Within transition-state theory on rev-vdW-DF2//r2SCAN+rVV10, the reaction O-Sn(NMe2)3* → O-SnH(NMe2)2* + MeN=CH2 (β-hydride elimination; following O-H* + Sn(NMe2)4 → O-Sn(NMe2)3* + HNMe2; the grafted Sn is bonded to one O of the surface) on SiO₂(101) surface (α-cristobalite) bearing 4.9 OH/nm² as single silanols (in-plane supercell area 1.63 nm²) (remark: not checked against measurements) is found to have a log10 of the rate constant in s⁻¹ at 100 °C of -13.0, a log10 of the rate constant in s⁻¹ at 200 °C of -7.5, a log10 of the rate constant in s⁻¹ at 300 °C of -3.9 and a log10 of the rate constant in s⁻¹ at 400 °C of -1.3.
The reaction Si3H8(g) + H* → SiH3* + Si2H6(g) (exchange with a surface group; the molecule's Si atom gives one of its own H atoms to the leaving group, and takes the surface's) at a surface Si atom on H-terminated Si(001)-(2×1) under −1.5% biaxial strain (in-plane supercell area 2.29 nm²) was studied in transition-state theory on ωB97M-V//r2SCAN+rVV10 (remark: not checked against measurements; a higher saddle may lie on the way), where its log10 of the rate coefficient in s⁻¹ for crossing the barrier out of the adsorbed state at 800 °C equals 3.6 and its log10 of the rate coefficient in s⁻¹ for crossing the barrier out of the adsorbed state at 1000 °C equals 5.1.
The reaction PH2* + H* → PH* + H2(g) (elimination from an adsorbed fragment; the group's H leaves with the other site's H) at the two atoms of one dimer (Ge-PH2 and Ge-H) on otherwise hydrogen-terminated Si(001) 2x1 surface (in-plane supercell area 2.36 nm²) was studied in transition-state theory on HSE06-D3(BJ)//r2SCAN+rVV10 (remark: not checked against measurements; a spin crossing wasn't calculated), where its log10 of the rate constant in s⁻¹ at 400 °C equals -2.0, its log10 of the rate constant in s⁻¹ at 600 °C equals 1.8, its log10 of the rate constant in s⁻¹ at 800 °C equals 4.1 and its log10 of the rate constant in s⁻¹ at 1000 °C equals 5.7.